| crystal | symmetry | functional | result |
|---|---|---|---|
| ordered Sr0.25Ba0.75S | R-3m | LDA | orientationally averaged effective hole mass (harmonic average) 0.499 m0 |
| K2GaBiO4 | P2/m | vdW-DF3-opt2 | orientationally averaged effective hole mass (harmonic average) 1.052 m0; G_VRH 39.91 GPa; Hill-averaged Young's modulus 104.2 GPa; Poisson's ratio (Voigt–Reuss–Hill average) 0.305; longitudinal sound velocity v_l (polycrystalline) 4.930 km s⁻¹ |
| CeHIO | R-3m | r²SCAN+rVV10 | orientationally averaged effective hole mass (harmonic average) 1.404 m0 |
| ZnGeN2 (zinc germanium nitride) | R-3m | LDA (VWN) | orientationally averaged effective hole mass (harmonic average) 0.623 m0 |